Computed values

| compound | space group | method | formation energy [eV/atom] |
|---|---|---|---|
| La5YGe4 | P4/mmm | DFT (r2SCAN) | -0.62 |
| InGeO | #11 | DFT (r2SCAN) | -0.98 |
| Y8MnFe4Sc3O24 | Cc | DFT (r2SCAN) | -3.21 |
| Ti5In9Ge6 | #4 | DFT (r2SCAN) | -0.29 |